Calculated properties

At the LAK on r²SCAN geometries level, an O atom (bonded to 2 Ga and 1 Zn; 3.39 Å from the defect) at an O vacancy (charge 0; the missing O was bonded to 4 Zn; nearest metals Zn at 1.5 Å, Zn at 1.5 Å, Zn at 1.8 Å, Ga at 2.9 Å and Zn at 3.0 Å) in amorphous ternary oxide containing gallium and zinc in a mole ratio of 1 to 2 (remark: such values missed their lab check; a learned potential made the glass) shows a ¹⁷O quadrupole coupling constant (C_Q) of 4.96 MHz.
At the PBEsol level, N incorporated on the O sublattice (NO) in magnesium oxide (charge -1) shows a nearest-neighbor N–Mg distance (6 Mg atoms) of 2.06 Å and a stretching force constant between nitrogen and each of its 6 nearest magnesium atoms of 4.4 eV/Å².